| Formula | Space group | Theory | Calculated band gap E_g [eV] |
|---|---|---|---|
| Ga2AlAs3 | C2 | HSE06 | 1.73 |